Compound & Method & Remark & Result \\
\hline
film of NbO$_{2}$(101) [I4$_{1}$/a] on CdS(11$\bar{2}$0) [P6$_{3}$mc] & r²SCAN+rVV10 with HSE06 band edges & - & valence-band offset (NbO$_{2}$ minus CdS) 1.44 eV; conduction-band offset (NbO$_{2}$ minus CdS) 0.761 eV \\
Pna21 CdP2(100) on Fd-3m Si(110) & r²SCAN+rVV10 with HSE06 band edges & - & valence-band offset (CdP$_{2}$ minus Si) -0.591 eV; conduction-band offset (CdP$_{2}$ minus Si) 0.410 eV \\
film of CuInSe$_{2}$(101) [I$\bar{4}$2d] on Al$_{2}$O$_{3}$(01$\bar{1}$2) [R$\bar{3}$c] & r²SCAN+rVV10 with HSE06 band edges & - & valence-band offset (CuInSe$_{2}$ minus Al$_{2}$O$_{3}$) 3.00 eV; conduction-band offset (CuInSe$_{2}$ minus Al$_{2}$O$_{3}$) -4.45 eV \\
C2/m SrBi2O4(100) on C2/m AlNbO4(110), fit 2 & r²SCAN+rVV10 with HSE06 band edges & - & valence-band offset (SrBi$_{2}$O$_{4}$ minus AlNbO$_{4}$) 0.680 eV; conduction-band offset (SrBi$_{2}$O$_{4}$ minus AlNbO$_{4}$) -0.902 eV \\
film of Rb$_{2}$O(110) [Fm$\bar{3}$m] on SnO$_{2}$(110) [P4$_{2}$/mnm] & r²SCAN+rVV10 with HSE06 band edges & - & valence-band offset (Rb$_{2}$O minus SnO$_{2}$) 1.81 eV; conduction-band offset (Rb$_{2}$O minus SnO$_{2}$) 1.70 eV \\
I41/a BaWO4(101) on Cmc21 Si2N2O(110) & r²SCAN+rVV10 with HSE06 band edges & - & valence-band offset (BaWO$_{4}$ minus Si$_{2}$N$_{2}$O) -0.907 eV; conduction-band offset (BaWO$_{4}$ minus Si$_{2}$N$_{2}$O) -1.34 eV \\
film of SrP(10$\bar{1}$0) [P$\bar{6}$2m] on Mg$_{2}$NF(101) [I4$_{1}$/amd] & r²SCAN+rVV10 with HSE06 band edges & - & valence-band offset (SrP minus Mg$_{2}$NF) 1.54 eV; conduction-band offset (SrP minus Mg$_{2}$NF) -1.00 eV \\
Fm-3m ZrO2(111) on Fm-3m Cs2SnCl6(111) & r²SCAN+rVV10 with HSE06 band edges & - & valence-band offset (ZrO$_{2}$ minus Cs$_{2}$SnCl$_{6}$) 0.754 eV; conduction-band offset (ZrO$_{2}$ minus Cs$_{2}$SnCl$_{6}$) 1.83 eV \\
P-3m1 Cs2PtC2(10-10) on P-3m1 MgBe2N2(0001) & r²SCAN+rVV10 with HSE06 band edges & - & valence-band offset (Cs$_{2}$PtC$_{2}$ minus MgBe$_{2}$N$_{2}$) 2.92 eV; conduction-band offset (Cs$_{2}$PtC$_{2}$ minus MgBe$_{2}$N$_{2}$) -0.992 eV \\
film of Mg$_{2}$Si(110) [Fm$\bar{3}$m] on SnO$_{2}$(110) [P4$_{2}$/mnm] & r²SCAN+rVV10 with HSE06 band edges & - & valence-band offset (Mg$_{2}$Si minus SnO$_{2}$) 3.46 eV; conduction-band offset (Mg$_{2}$Si minus SnO$_{2}$) 1.15 eV \\
film of In$_{6}$WO$_{12}$(0001) [R$\bar{3}$] on WSe$_{2}$(0001) [P6$_{3}$/mmc] & r²SCAN+rVV10 with HSE06 band edges & - & valence-band offset (In$_{6}$WO$_{12}$ minus WSe$_{2}$) -2.33 eV; conduction-band offset (In$_{6}$WO$_{12}$ minus WSe$_{2}$) -0.0217 eV \\
film of PrOI(001) [P4/nmm] on RbNdS$_{2}$(10$\bar{1}$4) [R$\bar{3}$m] & r²SCAN+rVV10 with HSE06 band edges & 4f levels left out & valence-band offset (PrOI minus RbNdS$_{2}$) -1.51 eV; conduction-band offset (PrOI minus RbNdS$_{2}$) -0.262 eV \\
Cmce KO(110) on P63/mmc BN(0001) & r²SCAN+rVV10 with HSE06 band edges & - & valence-band offset (KO minus BN) 0.979 eV; conduction-band offset (KO minus BN) -0.301 eV \\
film of YScO$_{3}$(110) [Pnma] on ZnO(10$\bar{1}$0) [P6$_{3}$mc] & r²SCAN+rVV10 with HSE06 band edges & - & valence-band offset (YScO$_{3}$ minus ZnO) -1.25 eV; conduction-band offset (YScO$_{3}$ minus ZnO) 2.53 eV \\
film of CuInS$_{2}$(110) [I$\bar{4}$2d] on PbTiO$_{3}$(110) [Pm$\bar{3}$m] & r²SCAN+rVV10 with HSE06 band edges & - & valence-band offset (CuInS$_{2}$ minus PbTiO$_{3}$) 1.62 eV; conduction-band offset (CuInS$_{2}$ minus PbTiO$_{3}$) 0.0988 eV \\
film of CaSnO$_{3}$(10$\bar{1}$4) [R$\bar{3}$] on ZnSiAs$_{2}$(110) [I$\bar{4}$2d], coincidence cell 2 & r²SCAN+rVV10 with HSE06 band edges & - & valence-band offset (CaSnO$_{3}$ minus ZnSiAs$_{2}$) -3.13 eV; conduction-band offset (CaSnO$_{3}$ minus ZnSiAs$_{2}$) -0.0161 eV \\
film of Ar(100) [Fm$\bar{3}$m] on BaSi$_{2}$O$_{5}$(100) [Pnma] & r²SCAN+rVV10 with HSE06 band edges & - & valence-band offset (Ar minus BaSi$_{2}$O$_{5}$) -4.80 eV; conduction-band offset (Ar minus BaSi$_{2}$O$_{5}$) -1.06 eV \\
film of La$_{2}$Si$_{2}$O$_{7}$(001) [P2$_{1}$/c] on GdVO$_{4}$(110) [I4$_{1}$/amd] & r²SCAN+rVV10 with HSE06 band edges & 4f levels left out & valence-band offset (La$_{2}$Si$_{2}$O$_{7}$ minus GdVO$_{4}$) 0.362 eV; conduction-band offset (La$_{2}$Si$_{2}$O$_{7}$ minus GdVO$_{4}$) 2.85 eV \\
film of RbTbSe$_{2}$(0001) [R$\bar{3}$m] on MoTe$_{2}$(0001) [P6$_{3}$/mmc], coincidence cell 2 & r²SCAN+rVV10 with HSE06 band edges & 4f levels left out & valence-band offset (RbTbSe$_{2}$ minus MoTe$_{2}$) 0.833 eV; conduction-band offset (RbTbSe$_{2}$ minus MoTe$_{2}$) 2.16 eV \\
film of ZnSnP$_{2}$(110) [I$\bar{4}$2d] on CdSnP$_{2}$(110) [I$\bar{4}$2d] & r²SCAN+rVV10 with HSE06 band edges & - & valence-band offset (ZnSnP$_{2}$ minus CdSnP$_{2}$) 0.00870 eV; conduction-band offset (ZnSnP$_{2}$ minus CdSnP$_{2}$) 0.527 eV \\
film of BiI$_{3}$(01$\bar{1}$2) [R$\bar{3}$] on SiO$_{2}$(101) [P4$_{1}$2$_{1}$2] & r²SCAN+rVV10 with HSE06 band edges & - & valence-band offset (BiI$_{3}$ minus SiO$_{2}$) 2.36 eV; conduction-band offset (BiI$_{3}$ minus SiO$_{2}$) -3.19 eV \\
P-3m1 TiS2(0001) on P63/mmc InSe(0001) & r²SCAN+rVV10 with HSE06 band edges & - & valence-band offset (TiS$_{2}$ minus InSe) -0.311 eV; conduction-band offset (TiS$_{2}$ minus InSe) -0.818 eV \\
film of SrWO$_{4}$(112) [I4$_{1}$/a] on KLuS$_{2}$(0001) [R$\bar{3}$m] & r²SCAN+rVV10 with HSE06 band edges & - & valence-band offset (SrWO$_{4}$ minus KLuS$_{2}$) -5.20 eV; conduction-band offset (SrWO$_{4}$ minus KLuS$_{2}$) -2.53 eV \\
Fm-3m YN(100) on P-4m2 Ga2AsP(001) [zincblende (100)] & r²SCAN+rVV10 with HSE06 band edges & - & valence-band offset (YN minus Ga$_{2}$AsP) -0.967 eV; conduction-band offset (YN minus Ga$_{2}$AsP) -1.66 eV \\